First-principles data

Compound	Symmetry	measured	Theory	Result
Mo	Im-3m	shear modulus = 126 GPa (polycrystal, 293 K), Young's modulus = 331 GPa (wire)	DFT-r2SCAN	shear modulus G 127 GPa; Young's modulus 330 GPa
BaCd2Cl6	P-31m	-	r2SCAN+rVV10	volume per atom 29.0 Å^3/atom